Calculated properties

Calculations on a substitutional P impurity at the Si site in zirconium disilicide (Cmcm) (the 4c Si site whose nearest neighbor is Si at 2.39 Å) with RPBE (remark: not checked against measurements) yield a formation energy above that of the most favorable P site, at the Zr-rich extreme where the formation energy of a native defect falls to zero of 0.00 eV, a formation energy above that of the most favorable P site, at the Si-rich extreme where the formation energy of a native defect falls to zero of 0.01 eV and a ΔE_f relative to the most stable P site (midpoint chemical potentials) of 0.00 eV.